Relaxed structures from a DFT study of an O vacancy near the interface of orthorhombic HfO2(100) on amorphous SiO2

They can include metastable forms and reference structures, such as a clean host or a free molecule. Learned potentials proposed many of the starting structures, and made any amorphous part.

A periodic cell (Hf50O173Si37, charge +1, net moment 1 μB), relaxed in r2SCAN:
260
Lattice="11.2608 0 0 0.0512 11.2991 0 0 0 25.829" pbc="T T T"
O 11.211 10.191 0.013
O 6.76 1.03 0.069
O 2.9 5.993 0.154
O 4.966 7.612 0.214
O 7.267 8.825 0.249
O 9.327 1.868 0.257
O 0.376 6.756 0.301
O 4.921 4.145 0.369
O 2.5 10.907 0.396
Hf 9.098 4.099 0.939
Hf 2.414 1.83 0.963
Hf 1.116 4.965 0.993
Hf 3.579 9.271 1.088
Hf 11.27 8.554 1.187
Hf 6.831 10.664 1.245
Hf 5.896 2.773 1.312
Hf 4.638 5.845 1.296
Hf 10.456 0.585 1.432
Hf 8.214 7.364 1.396
O 8.783 10.686 1.727
O 4.248 1.595 1.77
O 10.881 3.676 1.84
O 6.573 6.183 1.867
O 1.877 8.406 1.876
O 0.965 1.073 2.446
O 7.673 3.303 2.372
O 2.027 3.369 2.443
O 5.325 10.035 2.375
O 9.9 7.888 2.547
O 3.189 5.545 2.633
O 8.874 5.567 2.563
O 4.17 7.851 2.642
O 6.487 0.995 2.685
O 11.017 10.173 2.665
O 0.72 6.104 2.936
O 5.29 4.005 2.982
O 7.49 8.63 2.976
O 3.036 10.662 3.028
O 9.775 1.604 3.094
Hf 4.614 0.503 3.594
Hf 0.267 2.827 3.615
Hf 7.041 5.088 3.628
Hf 2.429 7.288 3.611
Hf 9.253 9.649 3.704
Hf 7.929 1.794 3.999
Hf 3.426 4.046 4.008
Hf 10.268 6.269 4.015
Hf 5.648 8.545 3.955
Hf 1.278 10.822 3.978
O 3.494 1.95 4.447
O 10.304 4.207 4.511
O 5.808 6.483 4.467
O 1.252 8.733 4.493
O 8.069 11.042 4.511
O 0.509 1.273 5.011
O 7.273 3.542 5.022
O 9.529 8.066 5.04
O 5.051 10.305 5.003
O 2.74 5.793 5.101
O 1.675 3.526 5.212
O 8.434 5.797 5.195
O 3.928 8.041 5.238
O 10.677 10.329 5.245
O 6.151 1.285 5.284
O 9.124 2.008 5.745
O 4.662 4.24 5.707
O 0.171 6.499 5.724
O 6.92 8.78 5.678
O 2.455 11.034 5.721
Hf 2.293 1.785 6.266
Hf 9.065 4.062 6.277
Hf 4.551 6.315 6.265
Hf 0.072 8.592 6.256
Hf 6.822 10.846 6.262
Hf 10.321 0.621 6.598
Hf 5.832 2.857 6.644
Hf 8.084 7.391 6.584
Hf 3.638 9.63 6.603
Hf 1.355 5.104 6.652
O 6.391 6.199 7.102
O 1.908 8.51 7.128
O 4.109 1.723 7.17
O 10.891 3.945 7.156
O 8.636 10.775 7.152
O 0.828 1.125 7.581
O 9.86 7.925 7.627
O 5.392 10.195 7.632
O 7.6 3.42 7.692
O 3.142 5.632 7.677
O 8.743 5.655 7.816
O 4.258 7.935 7.845
O 10.996 10.164 7.803
O 6.496 1.145 7.938
O 1.978 3.368 7.918
O 0.757 6.228 8.344
O 7.492 8.516 8.334
O 9.73 1.729 8.416
O 5.227 3.926 8.415
O 3.065 10.765 8.37
Hf 4.716 0.638 8.937
Hf 0.174 2.868 8.93
Hf 6.907 5.197 8.89
Hf 2.491 7.395 8.867
Hf 9.182 9.7 8.859
Hf 1.216 10.777 9.136
Hf 10.16 6.398 9.168
Hf 7.889 1.915 9.326
Hf 3.404 4.022 9.338
Hf 5.671 8.665 9.28
O 5.655 6.565 9.68
O 1.2 8.721 9.657
O 10.262 4.327 9.811
O 8.22 11.209 9.937
O 3.501 1.944 9.97
O 0.614 1.213 10.092
O 2.701 5.813 10.245
O 9.546 8.139 10.221
O 5.133 10.431 10.226
O 10.654 10.339 10.335
O 7.253 3.701 10.386
O 8.358 5.957 10.373
O 3.851 8.171 10.535
O 6.141 1.451 10.596
O 1.579 3.526 10.617
O 4.612 4.289 11.045
O 11.24 6.542 11.015
O 6.949 8.914 10.961
O 9.094 2.201 11.133
O 2.243 10.808 11.116
Hf 4.423 6.384 11.433
Hf 0.107 8.638 11.425
Hf 2.148 1.552 11.494
Hf 8.991 4.264 11.464
Hf 9.936 0.413 11.647
Hf 6.69 10.925 11.644
Hf 1.205 5.253 11.847
Hf 8.191 7.539 11.827
Hf 5.875 3.046 12.084
O 6.341 6.338 12.152
O 1.784 8.217 12.322
Hf 3.31 9.47 12.318
O 10.783 3.986 12.504
O 0.269 1.481 12.598
O 8.426 11.037 12.561
O 2.975 5.81 12.823
O 3.443 1.018 12.948
O 9.848 8.176 12.882
O 10.96 10.305 12.912
O 8.751 5.791 12.958
O 6.066 1.268 13.106
O 5.145 10.357 13.061
O 7.445 3.784 13.203
O 4.583 7.716 13.176
O 1.847 3.294 13.274
Si 0.236 2.865 13.407
O 7.262 8.243 13.546
O 4.514 3.433 13.568
Si 6.071 7.202 13.568
Si 4.764 0.518 13.754
O 0.765 5.854 13.773
Si 10.285 9.294 13.997
Si 7.796 5.133 14.114
O 2.689 9.869 14.201
Si 2.243 6.142 14.315
Si 3.136 3.535 14.36
O 6.467 5.98 14.613
O 10.86 2.651 14.839
O 0.269 8.755 14.866
O 9.148 9.671 15.101
O 2.871 4.907 15.167
O 2.489 7.451 15.213
Si 1.848 8.945 15.206
O 4.737 0.686 15.387
O 8.705 4.966 15.447
O 2.827 2.372 15.453
O 0.316 0.321 15.983
Si 10.969 1.791 16.199
Si 4.07 1.847 16.328
O 9.409 7.401 16.38
O 5.047 3.157 16.511
Si 9.137 8.989 16.579
Si 9.381 5.813 16.658
O 1.749 9.562 16.742
O 9.46 1.566 16.772
O 10.808 5.131 17.033
O 0.548 2.703 17.236
Si 0.495 10.494 17.163
O 7.471 3.13 17.393
O 7.728 9.232 17.421
O 10.347 9.695 17.418
Si 5.979 3.62 17.742
O 3.604 1.431 17.837
Si 8.706 2.319 17.975
O 8.577 5.61 18.03
Si 11.129 3.914 18.063
O 6.028 5.202 18.14
O 0.653 0.077 18.529
O 9.777 3.26 18.731
Si 7.305 5.853 18.944
Si 7.036 8.941 18.871
O 8.084 1.209 19.015
O 5.493 2.766 19.026
O 5.434 9.053 19.169
Si 4.181 1.865 19.301
O 0.834 4.353 19.251
O 7.329 7.424 19.283
O 1.307 6.916 19.659
O 7.744 10.017 19.925
O 4.641 0.509 20.042
Si 0.342 10.956 20.041
Si 8.466 0.095 20.071
O 0.525 9.373 20.058
Si 1.265 5.443 20.331
O 9.996 0.001 20.428
O 3.261 2.657 20.396
O 7.472 5.087 20.351
O 3.066 8.736 20.427
Si 1.529 8.235 20.566
Si 4.672 8.736 20.593
O 2.751 5.146 20.878
O 1.16 0.432 21.128
O 5.151 4.211 21.24
O 5.2 7.386 21.316
Si 3.594 3.899 21.429
Si 4.72 0.145 21.611
Si 6.641 4.606 21.634
O 0.271 5.473 21.616
O 5.084 9.882 21.667
O 7.425 3.24 22.1
O 1.033 7.929 22.076
O 5.97 0.969 22.271
O 3.409 0.527 22.411
Si 7.379 1.68 22.359
Si 1.811 0.676 22.58
O 6.541 5.727 22.793
Si 0.475 6.575 22.802
Si 5.491 6.975 22.872
O 3.376 3.708 23.025
O 1.442 2.139 23.151
O 4.118 6.636 23.625
O 10.367 6.697 23.64
O 1.354 10.866 23.649
O 8.202 1.352 23.691
O 6.199 8.181 23.711
O 1.651 6.191 23.817
Si 2.544 2.87 24.146
Si 2.852 6.929 24.639
O 3.364 1.758 24.957
O 2.693 8.462 25.12
Si 7.97 1.878 25.223
Si 10.169 6.405 25.243
Si 5.891 8.648 25.218
Si 1.204 11.036 25.24
O 7.469 3.38 25.526
O 1.891 3.571 25.504
O 10.665 4.767 25.509
O 5.221 10.076 25.587
O 0.629 1.205 25.742
O 8.614 5.865 25.789
O 9.669 7.952 25.821

A periodic cell (Hf50O173Si37, charge +2), relaxed in r2SCAN:
260
Lattice="11.2608 0 0 0.0512 11.2991 0 0 0 25.829" pbc="T T T"
O 9.685 8.007 0.027
O 6.73 1.114 0.134
O 2.946 6.072 0.055
O 11.206 10.248 0.054
O 9.337 1.891 0.223
O 4.976 7.696 0.219
O 0.422 6.828 0.285
O 7.295 8.9 0.331
O 4.928 4.205 0.373
O 2.505 10.974 0.371
Hf 9.124 4.172 0.944
Hf 2.414 1.885 0.965
Hf 1.164 5.051 1.015
Hf 3.582 9.34 1.09
Hf 11.279 8.599 1.214
Hf 4.63 5.922 1.275
Hf 6.832 10.732 1.293
Hf 5.873 2.841 1.352
Hf 8.227 7.404 1.42
Hf 10.457 0.63 1.453
O 4.24 1.644 1.789
O 10.908 3.744 1.834
O 8.78 10.755 1.77
O 6.573 6.226 1.869
O 1.899 8.458 1.87
O 7.673 3.347 2.374
O 5.324 10.066 2.389
O 0.969 1.109 2.454
O 2.029 3.392 2.46
O 3.127 5.574 2.551
O 8.881 5.607 2.568
O 4.181 7.868 2.642
O 9.907 7.93 2.57
O 6.471 1.043 2.723
O 11.015 10.217 2.682
O 0.712 6.17 2.932
O 5.277 4.065 2.997
O 7.501 8.659 3.012
O 3.035 10.699 3.016
O 9.776 1.671 3.093
Hf 4.604 0.538 3.616
Hf 0.266 2.867 3.618
Hf 7.045 5.127 3.631
Hf 2.435 7.331 3.611
Hf 9.255 9.685 3.726
Hf 7.93 1.834 4.012
Hf 3.417 4.086 3.991
Hf 10.27 6.308 4.03
Hf 5.652 8.573 3.964
Hf 1.282 10.86 3.986
O 3.497 1.995 4.457
O 10.307 4.247 4.517
O 5.808 6.511 4.475
O 1.258 8.767 4.492
O 8.078 11.084 4.528
O 0.511 1.306 5.013
O 7.272 3.577 5.025
O 5.055 10.333 5.008
O 2.753 5.82 5.068
O 9.534 8.096 5.059
O 1.673 3.56 5.211
O 8.433 5.829 5.197
O 3.928 8.068 5.241
O 6.151 1.315 5.301
O 10.685 10.357 5.253
O 4.654 4.263 5.71
O 0.186 6.528 5.726
O 6.921 8.806 5.691
O 2.471 11.066 5.717
O 9.128 2.04 5.751
Hf 2.296 1.818 6.269
Hf 9.065 4.089 6.281
Hf 4.556 6.334 6.262
Hf 0.077 8.617 6.262
Hf 6.824 10.873 6.271
Hf 10.32 0.645 6.601
Hf 5.824 2.884 6.646
Hf 1.356 5.124 6.646
Hf 8.082 7.414 6.591
Hf 3.642 9.653 6.605
O 6.39 6.217 7.11
O 1.913 8.533 7.133
O 4.112 1.742 7.179
O 10.896 3.966 7.158
O 8.638 10.793 7.164
O 0.83 1.14 7.575
O 9.864 7.937 7.632
O 5.393 10.21 7.631
O 7.6 3.435 7.692
O 3.139 5.652 7.666
O 8.739 5.671 7.816
O 10.996 10.177 7.8
O 6.501 1.157 7.947
O 1.988 3.382 7.913
O 4.262 7.952 7.852
O 0.762 6.236 8.348
O 7.493 8.529 8.346
O 9.734 1.738 8.422
O 5.226 3.942 8.422
O 3.07 10.781 8.374
Hf 4.724 0.643 8.933
Hf 0.182 2.879 8.926
Hf 6.906 5.204 8.893
Hf 2.499 7.398 8.862
Hf 9.188 9.706 8.858
Hf 1.219 10.777 9.124
Hf 10.16 6.398 9.162
Hf 7.895 1.922 9.324
Hf 3.408 4.024 9.343
Hf 5.672 8.668 9.284
O 1.202 8.717 9.648
O 5.652 6.569 9.691
O 10.248 4.326 9.799
O 3.516 1.949 9.987
O 8.235 11.213 9.96
O 0.634 1.213 10.076
O 2.716 5.818 10.248
O 9.543 8.137 10.222
O 5.156 10.437 10.214
O 10.658 10.338 10.329
O 7.255 3.698 10.381
O 8.356 5.956 10.378
O 6.154 1.445 10.61
O 1.576 3.535 10.595
O 3.852 8.181 10.563
O 11.241 6.537 11.004
O 6.948 8.903 10.981
O 9.092 2.196 11.142
O 4.62 4.283 11.062
O 2.225 10.778 11.114
Hf 4.431 6.383 11.446
Hf 0.11 8.628 11.393
Hf 2.153 1.528 11.478
Hf 8.99 4.26 11.458
Hf 9.917 0.402 11.639
Hf 6.694 10.91 11.646
Hf 1.223 5.261 11.83
Hf 8.183 7.526 11.826
Hf 5.873 3.011 12.078
O 6.349 6.346 12.161
O 1.765 8.179 12.333
Hf 3.276 9.449 12.338
O 10.803 3.986 12.462
O 0.261 1.465 12.577
O 8.433 11.009 12.58
O 2.99 5.785 12.837
O 3.414 0.926 12.943
O 9.851 8.154 12.865
O 10.99 10.288 12.905
O 8.747 5.769 12.972
O 5.138 10.291 13.037
O 6.037 1.216 13.123
O 1.891 3.255 13.208
O 7.433 3.758 13.198
O 4.576 7.693 13.205
Si 0.273 2.869 13.342
O 4.527 3.364 13.576
Si 6.069 7.193 13.586
O 7.279 8.218 13.588
Si 4.74 0.436 13.741
O 0.774 5.796 13.778
Si 10.312 9.264 13.955
Si 7.771 5.106 14.106
Si 3.143 3.467 14.343
Si 2.25 6.071 14.329
O 2.654 9.797 14.261
O 6.448 5.954 14.617
O 10.992 2.701 14.812
O 0.23 8.678 14.88
O 9.191 9.663 15.079
O 2.875 4.826 15.169
Si 1.807 8.848 15.226
O 2.46 7.367 15.263
O 4.631 0.495 15.377
O 2.797 2.289 15.414
O 8.659 4.928 15.458
O 0.389 0.276 15.934
Si 11.08 1.789 16.119
Si 3.98 1.667 16.307
O 5.087 2.841 16.52
O 9.395 7.352 16.48
Si 8.963 8.902 16.461
O 9.555 1.503 16.564
Si 9.348 5.719 16.686
O 1.598 9.428 16.801
O 10.764 5.019 17.04
O 7.487 9.16 17.104
O 0.6 2.652 17.238
Si 0.494 10.524 17.154
O 7.472 2.615 17.534
O 10.062 9.825 17.573
O 3.426 1.326 17.814
Si 6.003 3.172 17.79
Si 8.841 1.934 17.933
Si 11.076 3.797 18.076
O 6.027 4.743 18.113
O 8.562 5.452 18.062
O 0.585 0.107 18.499
O 6.757 7.155 18.634
Si 6.935 8.725 18.602
O 9.778 3.004 18.701
O 8.595 0.56 18.79
Si 7.173 5.632 18.813
O 5.455 2.374 19.085
Si 9.264 10.404 19.069
Si 4 1.712 19.296
O 0.678 4.313 19.306
O 5.549 9.217 19.28
O 8.172 9.314 19.492
O 1.221 6.915 19.601
O 1.526 9.591 19.945
Si 0.605 10.877 20.046
O 4.213 0.309 20.056
Si 1.125 5.454 20.32
O 10.319 10.447 20.265
O 3.211 2.664 20.366
O 7.404 5.243 20.363
Si 1.785 8.126 20.526
O 3.393 8.053 20.508
Si 4.865 8.648 20.663
O 2.599 5.13 20.879
O 5.053 4.372 21.084
O 0.988 0.629 21.158
Si 3.53 3.935 21.372
O 5.718 7.476 21.369
Si 4.5 0.074 21.616
Si 6.52 4.729 21.594
O 0.161 5.576 21.616
O 4.895 9.833 21.779
O 0.982 8.036 21.936
O 7.224 3.296 22.044
O 5.839 0.953 22.081
O 3.28 0.565 22.483
Si 1.684 0.797 22.616
Si 6.956 1.882 22.609
Si 0.452 6.708 22.757
O 6.493 5.654 22.907
Si 5.64 7.046 22.943
O 3.439 3.718 22.984
O 1.409 2.272 23.191
O 4.159 6.853 23.527
O 7.966 1.418 23.713
O 1.691 6.354 23.71
O 10.387 6.828 23.656
O 1.217 10.967 23.652
O 6.373 8.199 23.813
Si 2.574 2.955 24.154
Si 2.885 7.056 24.575
O 3.39 1.834 24.956
O 2.713 8.571 25.104
Si 10.197 6.477 25.249
Si 7.94 1.944 25.288
Si 5.945 8.721 25.27
Si 1.179 11.099 25.255
O 7.474 3.455 25.538
O 1.929 3.652 25.517
O 10.689 4.844 25.512
O 5.267 10.154 25.591
O 0.626 1.273 25.761
O 8.633 5.926 25.791

A periodic cell (Hf50O173Si37), relaxed in r2SCAN:
260
Lattice="11.2608 0 0 0.0512 11.2991 0 0 0 25.829" pbc="T T T"
O 6.749 1.034 0.046
O 11.198 10.189 0.006
O 9.3 1.851 0.233
O 2.895 5.975 0.155
O 4.964 7.599 0.219
O 0.368 6.739 0.299
O 7.264 8.81 0.257
O 4.918 4.127 0.361
O 2.489 10.885 0.378
Hf 2.419 1.816 0.946
Hf 9.091 4.067 0.905
Hf 1.108 4.94 0.961
Hf 3.578 9.247 1.053
Hf 11.268 8.548 1.17
Hf 6.824 10.669 1.204
Hf 5.914 2.752 1.279
Hf 4.64 5.823 1.285
Hf 10.441 0.584 1.408
Hf 8.221 7.347 1.388
O 8.772 10.669 1.717
O 4.254 1.581 1.756
O 10.877 3.65 1.82
O 6.575 6.167 1.854
O 1.873 8.395 1.865
O 0.957 1.065 2.435
O 7.676 3.295 2.359
O 2.03 3.364 2.431
O 5.338 10.029 2.357
O 9.909 7.876 2.537
O 3.208 5.542 2.64
O 8.877 5.554 2.555
O 4.167 7.855 2.636
O 6.493 0.99 2.669
O 11.012 10.165 2.653
O 0.727 6.085 2.932
O 5.295 3.99 2.974
O 7.5 8.59 2.988
O 3.037 10.662 3.02
O 9.772 1.592 3.086
Hf 4.617 0.495 3.572
Hf 0.271 2.817 3.595
Hf 7.042 5.077 3.612
Hf 2.429 7.279 3.597
Hf 9.25 9.638 3.688
Hf 5.651 8.538 3.939
Hf 7.929 1.785 3.984
Hf 3.434 4.036 3.997
Hf 10.272 6.256 4
Hf 1.276 10.816 3.96
O 3.498 1.939 4.437
O 10.307 4.194 4.502
O 5.809 6.473 4.458
O 1.253 8.725 4.484
O 8.069 11.032 4.5
O 0.511 1.266 5
O 7.278 3.534 5.013
O 9.534 8.058 5.032
O 5.054 10.298 4.99
O 2.743 5.787 5.098
O 1.68 3.518 5.205
O 8.438 5.787 5.189
O 3.931 8.034 5.231
O 10.677 10.322 5.236
O 6.155 1.278 5.276
O 9.125 1.999 5.737
O 4.665 4.232 5.701
O 0.173 6.49 5.717
O 6.92 8.772 5.676
O 2.453 11.025 5.712
Hf 0.074 8.584 6.244
Hf 2.297 1.775 6.253
Hf 9.07 4.054 6.265
Hf 4.555 6.309 6.254
Hf 6.825 10.837 6.25
Hf 10.325 0.613 6.587
Hf 5.838 2.85 6.634
Hf 1.36 5.097 6.642
Hf 8.09 7.383 6.573
Hf 3.642 9.624 6.59
O 10.895 3.938 7.149
O 6.396 6.191 7.094
O 1.91 8.505 7.12
O 8.639 10.768 7.144
O 4.113 1.717 7.161
O 0.831 1.12 7.571
O 9.864 7.919 7.62
O 5.394 10.191 7.622
O 7.606 3.415 7.684
O 3.147 5.626 7.671
O 8.749 5.65 7.812
O 4.262 7.931 7.836
O 10.999 10.16 7.798
O 6.501 1.141 7.931
O 1.982 3.363 7.913
O 0.761 6.222 8.338
O 7.497 8.51 8.327
O 9.735 1.724 8.41
O 5.233 3.919 8.408
O 3.067 10.76 8.362
Hf 4.721 0.634 8.927
Hf 0.178 2.863 8.924
Hf 6.914 5.191 8.883
Hf 2.494 7.393 8.859
Hf 9.186 9.695 8.853
Hf 1.221 10.771 9.131
Hf 10.165 6.394 9.164
Hf 7.894 1.91 9.32
Hf 3.41 4.018 9.33
Hf 5.676 8.661 9.271
O 5.662 6.561 9.669
O 1.201 8.716 9.652
O 10.27 4.322 9.808
O 8.222 11.204 9.926
O 3.507 1.94 9.962
O 0.624 1.21 10.083
O 2.704 5.809 10.237
O 9.552 8.136 10.216
O 5.138 10.428 10.216
O 10.658 10.337 10.335
O 7.262 3.697 10.38
O 8.366 5.951 10.37
O 3.856 8.167 10.521
O 6.146 1.448 10.586
O 1.59 3.521 10.617
O 4.619 4.288 11.036
O 11.243 6.537 11.014
O 6.955 8.91 10.952
O 9.1 2.196 11.13
O 2.25 10.806 11.111
Hf 4.426 6.382 11.423
Hf 0.109 8.636 11.428
Hf 2.157 1.549 11.492
Hf 8.998 4.26 11.466
Hf 6.693 10.923 11.636
Hf 9.945 0.409 11.65
Hf 1.211 5.248 11.846
Hf 8.196 7.535 11.825
Hf 5.881 3.046 12.082
O 6.344 6.339 12.14
O 1.793 8.214 12.307
Hf 3.317 9.469 12.317
O 10.794 3.978 12.502
O 0.281 1.478 12.588
O 8.427 11.035 12.552
O 2.983 5.808 12.815
O 3.456 1.017 12.944
O 9.848 8.174 12.881
O 10.954 10.3 12.917
O 8.752 5.787 12.957
O 6.075 1.267 13.094
O 5.154 10.359 13.056
O 7.449 3.784 13.197
O 4.587 7.719 13.161
O 1.858 3.283 13.285
Si 0.246 2.857 13.411
O 7.264 8.242 13.535
O 4.523 3.433 13.561
Si 6.073 7.2 13.558
Si 4.777 0.52 13.755
O 0.776 5.851 13.768
Si 10.285 9.286 14.012
Si 7.798 5.131 14.121
O 2.695 9.866 14.19
Si 2.254 6.14 14.311
Si 3.151 3.526 14.371
O 6.46 5.977 14.599
O 10.859 2.631 14.832
O 0.285 8.737 14.847
O 9.153 9.659 15.116
O 2.885 4.907 15.162
O 2.505 7.452 15.201
Si 1.856 8.946 15.206
O 4.766 0.694 15.383
O 2.866 2.371 15.471
O 8.692 4.967 15.456
O 0.324 0.315 15.983
Si 10.967 1.783 16.208
Si 4.114 1.851 16.352
O 9.4 7.394 16.365
O 5.082 3.164 16.533
Si 9.14 8.982 16.609
Si 9.373 5.811 16.675
O 1.767 9.569 16.731
O 9.466 1.567 16.774
O 10.803 5.123 17.02
O 0.564 2.71 17.217
Si 0.507 10.494 17.173
O 7.506 3.136 17.413
O 10.389 9.653 17.405
O 7.761 9.232 17.476
Si 6.02 3.625 17.775
O 3.66 1.404 17.851
Si 8.715 2.28 18.017
Si 11.132 3.908 18.057
O 8.589 5.629 18.056
O 6.057 5.21 18.172
O 0.644 0.071 18.534
O 9.8 3.25 18.735
O 8.112 1.19 19.031
O 5.52 2.76 19.044
Si 7.327 5.877 18.993
Si 7.096 8.993 18.966
O 0.853 4.371 19.225
O 5.471 9.05 19.216
Si 4.225 1.839 19.328
O 7.377 7.447 19.34
O 1.333 6.925 19.661
O 7.741 10.084 19.998
Si 0.281 10.96 20.046
O 4.681 0.502 20.094
O 0.534 9.377 20.066
Si 8.38 0.236 20.316
Si 1.28 5.447 20.319
O 9.972 0.004 20.445
O 3.275 2.644 20.388
O 7.494 5.081 20.378
O 3.089 8.733 20.444
Si 1.548 8.25 20.568
Si 4.699 8.738 20.629
O 2.754 5.131 20.883
O 1.146 0.434 21.109
O 5.157 4.219 21.227
O 5.211 7.366 21.338
Si 3.612 3.885 21.418
Si 6.675 4.509 21.642
O 0.275 5.476 21.598
Si 4.75 0.147 21.678
O 5.084 9.869 21.724
O 7.42 3.127 22.035
O 1.056 7.925 22.081
Si 7.459 1.504 22.193
O 3.384 0.494 22.415
O 5.932 0.982 22.387
Si 1.794 0.658 22.554
O 6.555 5.648 22.804
Si 0.485 6.57 22.786
Si 5.52 6.906 22.869
O 3.382 3.689 23.016
O 1.436 2.119 23.151
O 8.213 1.321 23.648
O 4.141 6.591 23.64
O 10.379 6.691 23.632
O 1.323 10.855 23.636
O 6.233 8.106 23.725
O 1.652 6.169 23.812
Si 2.55 2.846 24.125
Si 2.863 6.896 24.624
O 3.364 1.742 24.958
Si 7.958 1.863 25.139
O 2.699 8.431 25.109
Si 10.169 6.393 25.228
Si 5.9 8.615 25.206
Si 1.191 11.031 25.221
O 7.466 3.366 25.508
O 1.895 3.553 25.489
O 10.665 4.75 25.489
O 5.223 10.047 25.56
O 0.624 1.198 25.738
O 8.618 5.85 25.78
O 9.668 7.941 25.811
